With DSH, we obtain for a neutral missing cesium atom (v_Cs) (18-fold site) in rhombohedral Cs3Li3As2 (R-3m, No. 166) (supercell size: 32 atoms) (remark: doubtful: the run may have ended in a false, metastable or unconverged electronic or spin state) a computed widest gap near the Fermi level of 1.666 eV, a computed gap between filled and empty levels of 1.666 eV and a largest spin moment on one atom of 0.165 μB. With CAM-B3LYP, we obtain for orthorhombic Cd2SeTe (Pmm2, No. 25) a computed widest gap near the Fermi level of 3.642 eV and a computed gap between filled and empty levels of 3.642 eV. Calculations on rhombohedral Ge2Bi2STe4 (R3m, No. 160) with rVV10 yield a computed widest gap near the Fermi level of 0.498 eV and a computed gap between filled and empty levels of 0.498 eV. Calculations on substitutional lead on the gallium site (Pb_Ga) (site 1 of 2) in monoclinic InGaAlP3 (Pm, No. 6) (on 1 of 4 sublattice sites) with vdW-DF-cx (remark: doubtful) yield a computed widest gap near the Fermi level of 0.288 eV.